Calculated properties

Formula & Space group & System & Method & Result & expt. \\
\hline
WGe2 & I4/mmm & -2% biaxial strain in the (001) plane & r2SCAN+rVV10 & electronic density of states near the Fermi level (within about 0.2 eV) 0.233 states/eV per atom; average band velocity magnitude at EF 4.860 10⁵ m/s; strain energy 17.50 meV atom⁻¹; mean biaxial stress (tension positive) -9.582 GPa & - \\
LaEuPo2 & P4/mmm & +2.25% shear strain between [001] and [100] & HSEsol & electronic density of states near the Fermi level (within about 0.2 eV) 0.324 states/eV per atom; spin polarization near EF 3.32 %; highest spin moment of any atom 6.988 μB; strain energy 0.775 meV atom⁻¹; τ 0.305 GPa & - \\
Ga3AlAs3N & Pmm2 & on the lattice of Ga3AlP3N & r2SCAN meta-GGA & electronic density of states near the Fermi level (within about 0.2 eV) 0.026 states/eV per atom & - \\
WMoN & P4/nmm & - & DFT (PBEsol) & electronic density of states near the Fermi level (within about 0.2 eV) 0.408 states/eV per atom; direction-averaged Drude plasma frequency 6.742 eV; intraband plasma frequency ωp (E ∥ ab) 7.852 eV; intraband plasma frequency ωp (E ∥ c) 3.617 eV; ρ0λ averaged over transport directions 7.921 10⁻¹⁶ Ω m²; product of resistivity and electron mean free path in the ab plane 5.923 10⁻¹⁶ Ω m² & - \\
W2MoNi & P4/mmm & - & r2SCAN meta-GGA & electronic density of states near the Fermi level (within about 0.2 eV) 0.782 states/eV per atom; average band velocity magnitude at EF 5.311 10⁵ m/s; direction-averaged Drude plasma frequency 7.037 eV; intraband plasma frequency ωp (E ∥ ab) 7.086 eV; intraband plasma frequency ωp (E ∥ c) 6.938 eV; ρ0λ averaged over transport directions 6.271 10⁻¹⁶ Ω m² & - \\
A15 Fe & Pm-3n & - & DFT (PBEsol) & electronic density of states near the Fermi level (within about 0.2 eV) 1.212 states/eV per atom; highest spin moment of any atom 2.131 μB & Fe (γ (fcc)): ordered moment 0.7 μB (for Fe, precipitates in fcc copper, 1.5-4.6 K, neutron diffraction) \\
TiRh4Al3 & P4/mmm & - & DFT (PBEsol) & electronic density of states near the Fermi level (within about 0.2 eV) 0.526 states/eV per atom; GH 68.25 GPa; polycrystalline Young's modulus (Hill) 185.0 GPa; elastic stiffness constant C11 339.3 GPa; elastic stiffness constant C12 121.4 GPa; elastic stiffness constant C13 181.4 GPa & - \\
Pd4Ni & I4/mmm & +1% uniaxial strain along [110] & HSE06 hybrid DFT & electronic density of states near the Fermi level (within about 0.2 eV) 0.482 states/eV per atom; spin polarization near EF -60.12 %; highest spin moment of any atom 1.370 μB; strain energy 0.395 meV atom⁻¹; tension-positive uniaxial stress 0.852 GPa & - \\
MoRu3Co2 & P-6m2 & - & r2SCAN+rVV10 & electronic density of states near the Fermi level (within about 0.2 eV) 1.008 states/eV per atom; spin polarization near EF 0.16 %; highest spin moment of any atom 1.732 μB & - \\
SrAuCuSi2 & I-4m2 & +0.8% uniaxial strain along [001] & HSE06 hybrid DFT & electronic density of states near the Fermi level (within about 0.2 eV) 0.261 states/eV per atom; strain energy 0.590 meV atom⁻¹; tension-positive uniaxial stress 0.982 GPa & - \\
Ni3Sn4 & C2/m & at 5 GPa & r2SCAN meta-GGA & electronic density of states near the Fermi level (within about 0.2 eV) 0.372 states/eV per atom & - \\
B5P3BiSb & R3m & - & r2SCAN meta-GGA & electronic density of states near the Fermi level (within about 0.2 eV) 0.068 states/eV per atom & - \\
MoPd3 & R-3m & +2.25% shear strain between [1-100] and [11-20] & r2SCAN meta-GGA & electronic density of states near the Fermi level (within about 0.2 eV) 0.964 states/eV per atom; average band velocity magnitude at EF 4.132 10⁵ m/s; strain energy 1.191 meV atom⁻¹; τ 0.868 GPa & - \\
CuTaGe & I4/mmm & - & HSE06 hybrid DFT & electronic density of states near the Fermi level (within about 0.2 eV) 0.207 states/eV per atom & - \\
Ti3N2 & R-3m & on the lattice of Hf3N2 & r2SCAN meta-GGA & electronic density of states near the Fermi level (within about 0.2 eV) 0.529 states/eV per atom & - \\
Ba2YS3 & P-3m1 & - & r2SCAN meta-GGA & electronic density of states near the Fermi level (within about 0.2 eV) 0.294 states/eV per atom; direction-averaged Drude plasma frequency 3.046 eV; intraband plasma frequency ωp (E ∥ ab) 3.530 eV; intraband plasma frequency ωp (E ∥ c) 1.705 eV; ρ0λ averaged over transport directions 32.42 10⁻¹⁶ Ω m²; product of resistivity and electron mean free path in the ab plane 24.40 10⁻¹⁶ Ω m² & - \\